DFT results

compound & system & theory & result \\
\hline
first transition state in the aqueous oxidation of the Si-C bond of SiF3-CH2SiH3 (a cluster model of SiC or SiCO) by peracetic acid & 3 further explicit waters, etchant at 1 mol/L, multistep oxidation; at this point: 2 Si-O bonds form and H transfer & ωB97M-V/SMD//B3LYP-D4 & Si-C WBO (bond to leaving group) 0.77; charge of the central Si in Knizia's intrinsic atomic orbital scheme 1.89 e; IAO charge on the leaving C -1.11 e \\
intermediate in the aqueous cleavage of the Si-C bond of Si(OSiH3)(OH)2-CH3 (a cluster model of a low-k organosilicate) by OH⁻ with N(CH3)4⁺ & 3 further explicit waters, etchant at 1 mol/L, its parts already together, associative path; at this point: adduct & ωB97M-V/SMD//B3LYP-D4 & Si-C WBO (bond to leaving group) 0.76; charge of the central Si in Knizia's intrinsic atomic orbital scheme 1.76 e; IAO charge on the leaving C -0.92 e \\
second transition state in the aqueous cleavage of the Si-C bond of SiH-CH2 at a corner of the cage Si4(CH2)6, whose other corners bear H (a cluster model of SiC) by HF & 3 further explicit waters, etchant at 1 mol/L, direct path with no adduct; at this point: Si-F forms and Si-C breaks & ωB97M-V/SMD//B3LYP-D4 & Si-C WBO (bond to leaving group) 0.13; charge of the central Si in Knizia's intrinsic atomic orbital scheme 1.35 e; IAO charge on the leaving C -0.85 e; Wiberg bond index of the forming Si–F bond 0.08 \\
first intermediate in the aqueous cleavage of the Si-C bond of SiF3-CH=CH2 (a cluster model of a low-k film, as made or after a plasma) by HF2⁻ & 3 further explicit waters, etchant at 1 mol/L, associative path; at this point: adduct & ωB97M-V/SMD//B3LYP-D4 & Si-C WBO (bond to leaving group) 0.76; charge of the central Si in Knizia's intrinsic atomic orbital scheme 1.94 e; IAO charge on the leaving C -0.62 e \\
first intermediate in the aqueous cleavage of the Si-C bond of SiF3-CH2Cl (a cluster model of a low-k film, as made or after a plasma) by OH⁻ & 3 further explicit waters, etchant at 1 mol/L, associative path; at this point: adduct & ωB97M-V/SMD//B3LYP-D4 & Si-C WBO (bond to leaving group) 0.71; charge of the central Si in Knizia's intrinsic atomic orbital scheme 1.92 e; IAO charge on the leaving C -0.69 e; Si-O WBO (newly formed bond) 0.70 \\
second transition state in the aqueous cleavage of the Si-C bond of SiF3-CH2Cl (a cluster model of a low-k film, as made or after a plasma) by water & 3 further explicit waters, in pure water, associative path; at this point: H transfer & ωB97M-V/SMD//B3LYP-D4 & Si-C WBO (bond to leaving group) 0.72; charge of the central Si in Knizia's intrinsic atomic orbital scheme 1.93 e; IAO charge on the leaving C -0.70 e \\